Computed values

When an O atom (neighbours Ga at 1.80 Å (which has 4 O), Ga at 1.86 Å (4 O), Zn at 1.96 Å (4 O); 3.42 Å from the defect) at interstitial H (charge -1; as H on metal; nearest metals Zn at 1.7 Å, Zn at 1.8 Å, Ga at 2.2 Å, Zn at 2.9 Å and Zn at 3.1 Å) in amorphous In-Ga-Zn oxide (In:Ga:Zn = 1:1:2) is calculated with r²SCAN (remark: not checked against measurements; a learned potential made the glass; usually not the lowest form at this charge; includes a lasting rearrangement of the glass; without the cell's charged background, about 0.2 eV higher per unit of positive charge; with the core hole its sign may differ), the initial-state contribution to the O 1s binding energy shift from the average over O atoms in the defect-free film is 0.07 eV and the initial-state ΔBE(O 1s) vs. the same atom without the defect is -0.48 eV. When the reaction Ru(EtCp)* + O* → Ru(cyclo[C(CHCH3)CHCHCHCH])* + OH* on Ru(10-11) is calculated with r2SCAN+rVV10//rev-vdW-DF2 (remark: the same calculation in rev-vdW-DF2 missed its lab check; the barrier may be too low, as DFT didn't follow the whole path), the activation energy Ea (reference: reactants adsorbed separately) is 1.56 eV. We ran rev-vdW-DF2 on SiHF* → SiF* + H* on the Si-terminated C54-TiSi2(111) surface (remark: not checked against measurements) and found that its ΔEr (each adsorbed species calculated separately) is 0.11 eV. We ran r²SCAN on Cu in Fm-3m (under a constant hydrostatic tension of 2 GPa, in tension along [111], other stresses relaxed, stress and strain counted from the hydrostatic state) and found that its ρv² of the slowest elastic wave at 10% elongation is 4.1 GPa. When the reaction Si-O + HF → Si-F + H-O of one molecule with one Si-O bond in fluorosilicate glass (SiOF) with 7% F (modelled as Si36F8O68) (at one 1.62 Å bond picked for a low transition state, with the attacked Si bonded to 1 F and 3 O, and the leaving O to 2 Si at an angle of 122° to the bond) is calculated with r2SCAN+rVV10 (remark: the glass is a bond-switching model; the attacked bond doesn't fully break), the ΔZPE‡ relative to the separated gas molecule and glass host is 0.00 eV and the ZPE-corrected minus uncorrected reaction energy (both measured from the free gas and the empty glass) is 0.09 eV. When the Ga2S3 analogue of monolayer α-In2Se3 (under +2% biaxial strain, relaxed from a polar initial structure, fourfold-coordinated metal at the bottom and sixfold-coordinated metal on top) is calculated with LDA (remark: not checked against measurements), the theoretical band gap is 1.6 eV. When subsurface interstitial O under the Ni/Si-terminated NiSi(111) surface (axes b < a < c, 1.3 O atoms/nm², most stable site 2.15 to 4.3 Å deep) is calculated with rev-vdW-DF2 (remark: this method missed its lab check on pure metals), the ΔE_abs of O vs. gas-phase H2O − H2 (negative = exothermic) is 1.78 eV and the E − E(O on surface) is 3.11 eV. When interstitial Cr in zinc-blende InAs in F-43m (in the growth that favours it most, with chemical potentials relative to the elements of -0.08 eV for Cr) is calculated with r2SCAN+rVV10 with HSE06 band edges (remark: a lower state may be missing; the defect may not keep this charge in a larger cell; not checked against measurements), the E_form at the VBM (q = +3) is 1.28 eV. When gaseous Cu(NEt2)⁻ (doublet, anion of: (diethylamido)copper) is calculated with ωB97X-D3(BJ), the Cu–N distance is 1.925 Å. We ran ωB97M(2)//PBE0-D3(BJ) on the gas-phase reaction [Y(NMe2)3]2 → 2 Y(NMe2)3 (remark: not checked against measurements) and found that its enthalpy of dissociation at 298 K is 249.7 kJ mol⁻¹. We ran PBE0-D3(BJ)//ωB97X-D3(BJ) on the gas-phase ion-pair formation e⁻ + Si(nBu)Cl3 → Si(nBu)Cl2⁺ + Cl⁻ + e⁻ (remark: not checked against measurements) and found that its thermochemical onset at 0 K is 7.93 eV. When an unsupported monoclinic θ-Al2O3(001) film (C2/m, 6 cation layers) (indexing cell 11.8 × 2.9 × 5.6 Å, biaxial strain: +2%, adsorbates: none) is calculated with PBEsol on r2SCAN+rVV10 geometries (remark: not checked against measurements), the surface energy γ (mean of both faces, relative to the equally strained crystal) is 1.9 J/m2, the energy relative to the bulk α (corundum, R-3c) phase without strain is 448.4 meV per cation, the energy of the equally strained crystal that it was cut from relative to the bulk α (corundum, R-3c) phase without strain is 105.3 meV per cation and the absolute vacuum-level difference between the two surfaces is 0.00 eV. We ran r2SCAN+rVV10 on tetragonal (P42/nmc) Hf0.5Zr0.5O2 co-doped with Y on 6.25% and Sc on 6.25% of the cation sites, with compensating vacancies on 3.12% of the O sites (0 GPa, Hf14Zr14Y2Sc2O62 quasirandom supercell, single configuration) and found that its effective coordination of Y atoms is 7.8, its mean Y bond length is 2.313 Å, its effective coordination of Hf atoms is 6.7, its mean Hf bond length is 2.135 Å, its effective coordination of Zr atoms is 6.8 and its mean Zr bond length is 2.161 Å. We ran rev-vdW-DF2 on the band of the Hf-O stretch of OH bonded to Hf (one mode per cell) at the reacting site after the step O-H* + HfI4 → O-HfI3* + HI on hydroxylated monoclinic HfO2(-111), with 2.3 terminal OH and 2.3 bridging OH per nm² (1.3 nm² cell) (remark: the product may have lower forms) and found that its average interatomic distance in the bonds that stretch is 1.991 Å. When a substrate-free ZrO2 film with a thickness of 6 cation layers, cut parallel to the (001) plane of the polar Pca21 crystal (polar axis c, 1×2 cell, with 2 × (OH⁻ added on the positive face and H⁺ added on the negative face), doped with 2 N for O and 1 O vacancy per 53 Å² cell, dopants in the middle layers) is calculated with r2SCAN+rVV10 (remark: not checked against measurements; the doped film is only metastable; sensitive to the arrangement of H; its sign can depend on which middle layer the dopants took), the Δ[E_vac(+P face) − E_vac(−P face)] on doping is 0.18 eV. When an O vacancy with added 2 F near the interface of SiO2 on the polar faces of GaN (0.7 Å into the amorphous SiO2 from interface 1, the Ga face, (0001), of GaN against SiO2) is calculated with HSE06 (remark: one site in one model), the total spin magnetization in charge state 0 is 0.00 Bohr magnetons. We ran optB88-vdW//rev-vdW-DF2 on the reaction Ti(N(CH3)2)3(Cp)* + H* → Ti(N(CH3)2)3* + CpH* on Al-terminated γ-TiAl(110) (remark: the same calculation in rev-vdW-DF2 missed its lab check; the program warned about an electronic state; only an estimate, as no saddle converged) and found that its activation energy Ea (reference: reactants adsorbed separately) is 1.95 eV. We ran optB86b-vdW on a single MoS2 sheet placed on a single polar sheet of CuInP2Se6 (2×2 stacked on 1×1, lattice mismatch accommodated by straining the polar layer, polarized away from MoS2 with its Cu on the far side) (remark: not checked against measurements) and found that its valence-band offset ΔEv (MoS2 minus polar layer) is -0.305 eV, its MoS2 VBM vs. vacuum below the polar layer is -5.668 eV, its conduction band offset of MoS2 relative to the polar layer is 0.394 eV and its conduction band edge Ec of MoS2 with respect to the vacuum level beneath the polar layer is -3.929 eV. When an O atom (bonded to 1 In and 2 Ga; 2.95 Å from the defect) at an O vacancy holding one H (charge +1; as H on metal; the missing O was bonded to 2 Ga and 2 Zn; nearest metals Zn at 1.6 Å, Zn at 2.2 Å, Ga at 2.3 Å, Ga at 2.6 Å and Ga at 3.5 Å) in a-InGaZnO4 model prepared by cooling at 3 K/ps is calculated with LAK on r2SCAN geometries (remark: such values missed their lab check; a learned potential made the glass), the oxygen-17 quadrupolar coupling C_Q is 5.43 MHz. We ran LAK + Landauer transport on the Σ3 (110) twist grain boundary in bcc Mo (remark: the same calculation in r2SCAN missed its lab check) and found that its specific resistance (resistance × area) is 0.796 fΩ m², its average reflection probability R is 47.0 % and its Landauer conductance per unit cross-sectional area is 0.5908 ×10¹⁵ S/m². We ran optB88-vdW//rev-vdW-DF2 on splitting of chemisorbed Al(C2H5)F2 into adsorbed Al(C2H5)F and a fluorine adatom on Al-terminated Al3Ta(110) (remark: this method puts whole depositions too far uphill) and found that its ΔEr (each adsorbed species calculated separately) is 0.75 eV. When the etch step (*CH2)(*O)2SiF + H(g) → (*O)2SiF• + *CH3 (H• breaking the Si-C back bond, from the C side; CH2 in place of one of the site's O neighbours) on α-cristobalite SiO2(101) with 4.9 single Si-OH groups per nm² (1.63 nm² surface cell) is calculated with HSE06-D3(BJ)//r2SCAN+rVV10 (remark: this method missed its lab check on barriers; semilocal DFT tends to lower or remove radicals' barriers; the product probably lies well above its usual form), the reverse reaction barrier is 1.15 eV. When the reaction Bi (adatom) + P (top layer) → Bi (top layer) + P (adatom) (an adatom's exchange into the top layer) on adsorbate-free GaP(110) (1.25 nm² surface cell) is calculated with transition-state theory on HSE06-D3(BJ)//r2SCAN+rVV10 (remark: not checked against measurements; a lower path may exist), the log k (base 10, s⁻¹), 400 °C is -2.4, the log k (base 10, s⁻¹), 550 °C is 0.4 and the log k (base 10, s⁻¹), 700 °C is 2.2. When a 5-atom Nb cluster on a single sheet of h-BN (putative global minimum, unreacted with the surface) is calculated with PBEsol (remark: the same calculation in r2SCAN+rVV10 missed its lab check), the island binding energy per atom with respect to well-separated adatoms (> 0 if bound) is 3.72 eV, the dissociation energy for loss of one atom as an isolated adatom is 4.75 eV, the formation energy per atom with respect to bulk metal is 2.86 eV and the E_3 + E_2 − EN (adsorbed clusters, N the total number of atoms) is 3.94 eV. When an adlayer of CH3O on Rh(211) (1.07 nm² cell) is calculated with rev-vdW-DF2 (remark: the surface itself rearranges; lies above a mixture of thinner and denser layers in rev-vdW-DF2), the Φ at 11.2 adsorbates per nm² is 3.69 eV and the average Bader charge per adsorbate at a coverage of 11.2 nm⁻² is -0.44 e. When the anatase polymorph of TiO2 with 1 Dy and 1 Ta incorporated substitutionally at Ti sites for every 8 formula units (minimum-energy configuration among those examined, symmetry P1, at zero applied stress, ideal anatase axes ordered a ≤ b) is calculated with PBEsol on r2SCAN+rVV10 geometries (remark: not checked against measurements), the mean Born effective charge Z*aa of Ti is 6.27 e, the mean Born charge of titanium in the b direction is 6.19 e, the average c-axis Born charge of titanium is 5.24 e, the mean Born effective charge Z*aa of Dy is 3.87 e, the mean Born charge of dysprosium in the b direction is 4.15 e and the average c-axis Born charge of dysprosium is 4.30 e. We ran PBEsol on wurtzite AlN with B on 16.7% of the cation sites ((0001) film at -2% biaxial strain, one quasi-random Al40B8N48 cell, lowest unconstrained path found for polarization reversal in 48 formula units) (remark: not checked against measurements) and found that its polarisation switching barrier is 84.6 meV per formula unit. When the isolated neutral Ar–Cu diatomic system (lowest-energy state found, classical scattering from the repulsive branch, Ar incident on Cu at rest, as a function of laboratory energy) is calculated with scalar-relativistic r2SCAN (remark: not checked against measurements), the nuclear stopping cross-section εn at an incident energy of 163 eV is 242 eV Å², the nuclear stopping cross-section εn at an incident energy of 489 eV is 429 eV Å², the nuclear stopping cross-section εn at an incident energy of 1629 eV is 762 eV Å² and the nuclear stopping cross-section εn at an incident energy of 4886 eV is 1100 eV Å². When the gas-phase reaction Hf(vinyl)Cl3 → HfHCl3 + C2H2 is calculated with PBE0-D3(BJ) (remark: not checked against measurements), the reaction enthalpy ΔHr at T = 298 K is 213.1 kJ mol⁻¹ and the entropy change of the reaction at 298 K and 1 bar is 131 J/(mol K). We ran scalar-relativistic r2SCAN on the isolated neutral B–Cr diatomic system (lowest electronic state found, positive when Cr carries the partial positive charge) and found that its dipole moment at a separation of 1.4 Å is 4.75 D, its dipole moment at a separation of 1.5 Å is 4.94 D and its dipole moment at a separation of 1.6 Å is 1.89 D. We ran HSE06 on a Ga antisite on the N site in wurtzite gallium nitride in P63mc (charge +3, spin 1/2, about Cs symmetry, nucleus: Ga with 4 N at 1.92 to 1.96 Å, 4.63 Å from the atom with the most spin, mean of 2 alike) (remark: this charge is never the stable one; the sign means little, as η is near 1) and found that its ⁶⁹Ga quadrupole coupling constant is 12.7 MHz and its nuclear quadrupole coupling asymmetry η is 0.90. We ran r2SCAN on r2SCAN+rVV10 geometries on a Co atom (in C6H5CoO; bonded to 6 C, and to 3 W of the surface) of the adsorbed product of the step CoCp(CO)2 → Co(C5H5)(CO)* + CO* on bare W(110) (coverage 0.88 per nm²) (remark: the product may have lower forms) and found that its ground-state partial charge on Co from Bader analysis is 0.16 e, its Bader charge on Co in the core-hole state, including the charge of the hole is 0.12 e and its screening electrons gained by the adsorbate with the core hole (Bader count, which overstates charge transfer) is 0.96.